Ti2MoC3 in Pnma, Sc substituting for Ti (site 1 of 2), 1 in 16
functional: PET-OMAD-S (machine-learned potential)
substitution energy E_sub: 0.57 eV

LaRuSn, (001) thin film, with a thickness of about 10 Å, orientation given in the ordered crystal's own axes
functional: SG4
DOS within ~0.2 eV of EF: 0.468 states/eV per atom